Simulation summary

formula & system & theory & remark & result \\
\hline
bare CoSi2(111), ending in a Si-Co-Si trilayer & ordered monolayer of the amine C12H27N (R-NH2 → RNH2*, R = dodecyl), 4.1 molecules per nm², 2 per cell & BEEF-vdW on rev-vdW-DF2 geometries & this kind of calculation missed its lab check; such changes were mostly too negative; not every molecule is bonded to the surface & ΔΦ -2.40 eV \\
reactant complex of the gas-phase ligand exchange Nb((CH3)3CN)(N(CH3)2)3 + AlH(CH3)2 → NbH((CH3)3CN)(N(CH3)2)2 + Al(N(CH3)2)(CH3)2 & singlet & ωB97X-D3(BJ) & - & Nb-N internuclear distance for the bond broken in going from reactants to products 1.96 angstrom; niobium-nitrogen bond order from Mayer analysis for the bond that the reaction breaks 1.06; Al-H internuclear distance for the bond broken in going from reactants to products 1.69 angstrom; aluminum-hydrogen bond order from Mayer analysis for the bond that the reaction breaks 0.56; Nb–H separation for the bond created by the reaction 2.08 angstrom; bond order (Mayer) of the Nb–H bond formed on going from reactants to products 0.37 \\
V_O near the a-SiO$_{2}$/β-Ga$_{2}$O$_{3}$(010) interface & 3.1 Å into the amorphous SiO2 from interface 1, at a site bonded to 2 Si & TASK & one site in one model; shallow levels aren't counted; a nearby site is lower; a lower state of another sort isn't counted & ground-state charge q at the p-type limit (E$_{F}$ = VBM) of β-Ga$_{2}$O$_{3}$ 2 e; most stable charge state q with Fermi level at the conduction-band minimum of β-Ga$_{2}$O$_{3}$ 0.00 e \\
amorphous indium gallium zinc oxide with an atomic ratio of In:Ga:Zn = 2:3:1 & O atom (bonded to 2 In and 2 Ga; 3.84 Å from the defect) at interstitial H (charge -1; as a hydroxyl; nearest metals In at 2.6 Å, Ga at 2.8 Å, In at 2.9 Å, Ga at 3.0 Å and In at 3.1 Å) & r²SCAN & such values missed their lab check; a learned potential made the glass; metals trap two of the electrons, and in HSE06 such forms are almost never as stable as charge +1; includes a lasting rearrangement of the glass & nuclear quadrupole coupling constant C_Q of ¹⁷O 3.17 MHz; electric field gradient asymmetry parameter 0.49 \\